Relaxed structures from a DFT study of an α-In2Se3-type monolayer of In2S3; at +4% biaxial strain

They can include metastable forms, forms that only their symmetry keeps from distorting, and reference structures, such as a clean host or a free molecule. Many lattices were held, and may come from another functional.

A free-standing sheet (2 In and 3 S atoms), relaxed in r2SCAN+rVV10:
5
Lattice="3.4852 -2.0122 0 3.4852 2.0122 0 0 0 21" pbc="T T F"
S 5.741 0.07 7.57
In 1.074 0.015 8.674
S 2.864 0.225 10.5
In 5.635 -0.132 12.326
S 0.951 -0.177 13.43

A free-standing sheet (2 In and 3 S atoms), relaxed in r2SCAN:
5
Lattice="3.5024 -2.0221 0 3.5024 2.0221 0 0 0 21" pbc="T T F"
S 5.831 0.142 7.543
In 1.131 0.091 8.634
S 2.834 0.251 10.5
In 5.624 -0.216 12.366
S 0.925 -0.268 13.457

A free-standing sheet (2 In and 3 S atoms), relaxed in PBEsol:
5
Lattice="3.4772 -2.0076 0 3.4772 2.0076 0 0 0 21" pbc="T T F"
S 5.704 0.039 7.591
In 1.048 -0.018 8.701
S 2.871 0.216 10.5
In 5.64 -0.096 12.299
S 0.964 -0.141 13.409

A free-standing sheet (2 In and 3 S atoms), relaxed in LDA:
5
Lattice="3.4453 -1.9891 0 3.4453 1.9891 0 0 0 21" pbc="T T F"
S 5.633 0.019 7.621
In 1.024 -0.034 8.726
S 2.865 0.203 10.5
In 5.595 -0.074 12.274
S 0.962 -0.114 13.379

A free-standing sheet (2 In and 3 S atoms), relaxed in LDA while held at one point of the path of reversal:
5
Lattice="3.4453 -1.9891 0 3.4453 1.9891 0 0 0 21" pbc="T T F"
S 5.633 0.02 7.626
In 1.024 -0.035 8.731
S 2.865 0.203 10.504
In 5.594 -0.074 12.278
S 0.962 -0.113 13.383
